Q: What does DFT (PBEsol) give for AgIn4 (I41/a)?
A: The electronic density of states near the Fermi level (within about 0.2 eV) is 0.446 states/eV per atom.

Q: What does r2SCAN meta-GGA give for Pd2Sn3 (P-3m1)?
A: The electronic density of states near the Fermi level (within about 0.2 eV) is 0.443 states/eV per atom.